Calculated properties

formula  space group  system  theory  remark  result  experiment
Mo2W5  Fmmm  +1.5% biaxial strain parallel to (100)  GGA-PBE  -  maximum first-shell bond length around tungsten 2.778 Å; relative change in the (100) interplanar spacing -0.962 %  -
As2CoFeO8  C2  -  PBE+U  -  cell length a 8.955 Å; b-axis lattice constant 5.864 Å; lattice constant c 6.306 Å; angle between the a and c axes of the conventional cell 134.6 degrees  -
ordered Ga0.5Al0.5N  Pmn21  at 2 GPa  GW (G₀W₀@PBEsol)  -  calculated band gap Eg 4.47 eV  -
ordered AlP0.5Sb0.5  P3m1  -  LDA  -  cell volume per atom 23.9 Å³/atom  -
Cs2I6Sn  Fm-3m  -  LDA  doubtful  G_VRH 5.19 GPa; aggregate Young's modulus Y (VRH) 14.13 GPa; elastic constant C11 18.98 GPa; elastic constant C12 16.02 GPa; elastic constant C44 11.17 GPa; Hill-averaged Poisson ratio 0.361  -
Nb2O9Pb3Zr  Cmmm  +1.6% biaxial strain parallel to (001)  GGA-PBEsol  -  D(E) averaged from about 0.4 eV below to about 0.4 eV above EF 0.324 states/eV per atom; strain energy per atom 7.916 meV per atom; avg. in-plane stress (+ = tension) 5.567 GPa  -
CoNi2Pd3  Amm2  -  GGA-PBE  -  cell volume per atom 13.3 Å³/atom  -
InMo3Te3  P63/m  -1.5% biaxial strain parallel to (0001)  GGA-PBE  -  calculated band gap Eg 0.00 eV  unstrained InMo3Te3 (P63/m): band gap 0 eV (a metal, no gap)
ordered SnS0.5Te0.5  Cm  -  PW91  -  cell volume per atom 29.2 Å³/atom  -
ordered Al0.5Ga0.5BN2  Amm2  +2% uniaxial deformation along [001]  HSE06@PBE  -  calculated Eg^dir 4.663 eV  -
Zr4As5P3  Pm  +0.75% shear strain between [010] and [100]  PET-OMAD-S (machine-learned potential)  -  strain energy per atom 0.369 meV per atom; shearing stress (τ) 0.865 GPa  -
Au3Pd3In2Sn  P3m1  -  SevenNet-0 (machine-learned potential)  -  cell volume per atom 19.8 Å³/atom  -